Simulation summary

Compound  System  Theory  Remark  Result
gaseous GeO  name: germanium monoxide  binary-encounter-Bethe (BEB) theory on G0W0 levels//ωB97X-D3(BJ)  not checked against measurements  electron kinetic energy at the ionisation cross-section peak (E_peak) 72 eV
a-InZnO (In:Zn = 1:5)  O atom (neighbours Zn at 1.96 Å (which has 4 O), In at 2.09 Å (5 O), Zn at 2.12 Å (5 O), In at 2.19 Å (4 O); 3.59 Å from the defect) at an O vacancy holding one H (charge 0; as H on metal; the missing O was bonded to 3 In; nearest metals In at 2.1 Å, In at 2.2 Å, In at 2.8 Å, In at 3.5 Å and Zn at 3.6 Å)  HSE06 on r²SCAN geometries  a learned potential made the glass; it may ionize in a larger cell; this form is never the stable one in HSE06  spin-up minus spin-down s-electron count in the atomic PAW sphere 0.006 electrons; l = 1 projected spin population in the atom's PAW augmentation sphere 0.051 electrons